RuCl4 adsorbed on Al/Ru-terminated RuAl(110) / rev-vdW-DF2 / d$_{min}$(Ru–Al), adsorbate Ru to surface Al: 2.32 angstrom / d$_{min}$(Cl–Ru), adsorbate Cl to surface Ru: 2.38 angstrom / Ru–Cl bond length in the adsorbate: 2.37 angstrom